DFT results

crystal; symmetry; case; functional; total carbon spin population [electrons]; total rhodium spin population [electrons]; total silicon spin population [electrons]
4H-SiC; P63mc, No. 186; interstitial Rh (Rh_i), 4H polytype, q = 0, S = 1/2, ~C1; HSE06 hybrid DFT; 0.62; 0.26; 0.12